short-circuited W(111)/wurtzite AlN(0001)/W(111) capacitor, 8-cation-layer monodomain film, abrupt interfaces, body-centered cubic tungsten strained to match / TASK on r2SCAN+rVV10 geometries (remark: the same calculation in r2SCAN+rVV10 missed its lab check; includes any change in the interface's bonding) / electron barrier change ΔΦ_n upon polarization switching (away from the electrode minus toward it) 0.29 eV
a shorted capacitor of wurtzite Al0.67Sc0.33N (0001) between Ti-ended TiN(111) electrodes, 8 cation planes thick, ordered alloy with zigzag chains of the rarer cation, rock-salt TiN strained to fit the film, single domain, with 1/3 N added for each outermost cation at its top interface, at the bottom electrode / TASK on r2SCAN+rVV10 geometries (remark: the same calculation in r2SCAN+rVV10 missed its lab check; the electrode is strained by up to 5.6%; an interface reacted; carriers spilled into the film in r2SCAN+rVV10, so barriers and fields reflect a pinned band edge, not the interface; includes any change in the interface's bonding) / electron barrier change ΔΦ_n upon polarization switching (away from the electrode minus toward it) -1.22 eV
short-circuited Ir(111)/wurtzite AlN(0001)/Ir(111) capacitor, 8-cation-plane slab, fcc Ir epitaxially strained to the slab, atomically abrupt contacts, no domain walls / RPBE on r2SCAN+rVV10 geometries (remark: the same calculation in r2SCAN+rVV10 missed its lab check; includes any change in the interface's bonding) / electron barrier change ΔΦ_n upon polarization switching (away from the electrode minus toward it) -0.21 eV
tetragonal (P4mm) PbTiO3(001) sandwiched between short-circuited Pt(001) electrodes, 9 cation planes thick, ending in PbO, fcc Pt strained to fit the film, abrupt single-domain model / LDA on r2SCAN+rVV10 geometries (remark: the same calculation in r2SCAN+rVV10 missed its lab check; the film is so thin that its interfaces distort its middle; includes any change in the interface's bonding) / electron barrier change ΔΦ_n upon polarization switching (away from the electrode minus toward it) 0.27 eV
short-circuited VN(001)/wurtzite AlN(0001)/VN(001) capacitor, film: 8 cation layers, single domain, electrodes: cubic (B1) VN strained to film, interfaces: abrupt / LDA on r2SCAN+rVV10 geometries (remark: the same calculation in r2SCAN+rVV10 missed its lab check; the electrode is strained by up to 7.3%; an electrode reconstructed; sensitive to spin; includes any change in the interface's bonding) / electron barrier change ΔΦ_n upon polarization switching (away from the electrode minus toward it) -0.12 eV
ferroelectric Pca2_1 Hf0.5Zr0.5O2(001) film sandwiched between W(110) electrodes under short-circuit conditions, 8 cation planes thick, ordered alloy, bcc W strained to fit the film, abrupt single-domain model, polarization counted from cubic fluorite, with Ta in place of all the outermost cations and 1/2 O added for each outermost cation at its top interface, at the bottom electrode / RPBE on r2SCAN+rVV10 geometries (remark: the same calculation in r2SCAN+rVV10 missed its lab check; includes any change in the interface's bonding) / electron barrier change ΔΦ_n upon polarization switching (away from the electrode minus toward it) -0.40 eV
a shorted capacitor of wurtzite ZnO (0001) between Rh(111) electrodes, 8 cation planes thick, fcc Rh strained to fit the film, abrupt single-domain model / PBEsol on r2SCAN+rVV10 geometries (remark: the same calculation in r2SCAN+rVV10 missed its lab check; carriers spilled into the film in r2SCAN+rVV10, so barriers and fields reflect a pinned band edge, not the interface; includes any change in the interface's bonding) / electron barrier change ΔΦ_n upon polarization switching (away from the electrode minus toward it) -0.65 eV
a shorted capacitor of polar (Pca21) Hf0.5Zr0.5O2 (111) between Ru(0001) electrodes, 6 cation planes thick, ordered alloy, hcp Ru strained to fit the film, abrupt single-domain model, polarization counted from cubic fluorite, with W in place of all the outermost cations and 1 O added for each outermost cation at its top interface, at the top electrode / LDA on r2SCAN+rVV10 geometries (remark: the same calculation in r2SCAN+rVV10 missed its lab check; includes any change in the interface's bonding) / electron barrier change ΔΦ_n upon polarization switching (away from the electrode minus toward it) 0.30 eV
short-circuited WSi2(110)/ZrO2(001)/WSi2(110) capacitor with a ferroelectric Pca2_1 film, 8 cation planes thick, tetragonal WSi2 strained to fit the film, abrupt single-domain model, polarization counted from cubic fluorite / r2SCAN+rVV10 (remark: this method missed its lab check; the electrode is strained by up to 7.2%; includes any change in the interface's bonding) / electron barrier change ΔΦ_n upon polarization switching (away from the electrode minus toward it) -0.68 eV / ferroelectric modulation of the electron barrier height after scaling to a thick film (polarisation away from minus towards the electrode) -0.55 eV / screening length λ_eff -0.045 Å
short-circuited Pt(111)/wurtzite Al0.67Sc0.33N(0001)/Pt(111) capacitor, 8 cation planes thick, ordered alloy with zigzag chains of the rarer cation, at -1% biaxial strain, fcc Pt strained to fit the film, abrupt single-domain model / RPBE on r2SCAN+rVV10 geometries (remark: the same calculation in r2SCAN+rVV10 missed its lab check; includes any change in the interface's bonding) / electron barrier change ΔΦ_n upon polarization switching (away from the electrode minus toward it) -0.34 eV
tetragonal (P4mm) KNbO3(001) sandwiched between short-circuited Ir(001) electrodes, 17 cation planes thick, ending in NbO2, fcc Ir strained to fit the film, abrupt single-domain model / LDA on r2SCAN+rVV10 geometries (remark: the same calculation in r2SCAN+rVV10 missed its lab check; sensitive to the k-mesh; carriers spilled into the film in r2SCAN+rVV10, so barriers and fields reflect a pinned band edge, not the interface; includes any change in the interface's bonding) / electron barrier change ΔΦ_n upon polarization switching (away from the electrode minus toward it) 0.64 eV
(001)-oriented ferroelectric KNbO3 film (P4mm) sandwiched between short-circuited rhodium-terminated RhAl(001) electrodes, thickness 17 cation planes, terminated by NbO2, RhAl in the CsCl structure strained to match the ferroelectric, abrupt junctions, single-domain state / PBEsol with a finer k-mesh on r2SCAN+rVV10 geometries (remark: the same calculation in r2SCAN+rVV10 missed its lab check; the electrode is strained by up to 5.6%; sensitive to the k-mesh; carriers spilled into the film in r2SCAN+rVV10, so barriers and fields reflect a pinned band edge, not the interface; includes any change in the interface's bonding) / electron barrier change ΔΦ_n upon polarization switching (away from the electrode minus toward it) 0.41 eV